Computed values

compound; symmetry; method; result
BaCrSn2F8; P-1; r2SCAN+U+rVV10; mean combined spin moment of each Cr atom and the polarization it induces 4 Bohr magnetons
orthorhombic CrCoIr2; Cmcm; r2SCAN; "mean combined spin moment of each Cr atom and the polarization it induces 2.05 Bohr magnetons; mean combined spin moment of each Co atom and the polarization it induces 2.4 Bohr magnetons"
monoclinic LaRuO4F; C2/m; r2SCAN; mean combined spin moment of each Ru atom and the polarization it induces 2 Bohr magnetons
DyIrF7; P21; r2SCAN; mean combined spin moment of each Ir atom and the polarization it induces 1 Bohr magnetons
cubic K2LiEuI6; Fm-3m; r2SCAN+U; mean combined spin moment of each Eu atom and the polarization it induces 6.09 Bohr magnetons
MnCO3; Pnma; r2SCAN+U; mean combined spin moment of each Mn atom and the polarization it induces 5 Bohr magnetons
tetragonal RbGdF4; P4/mmm; r2SCAN; mean combined spin moment of each Gd atom and the polarization it induces 7 Bohr magnetons
triclinic MgCrP2O7; P-1; r2SCAN+U; mean combined spin moment of each Cr atom and the polarization it induces 4 Bohr magnetons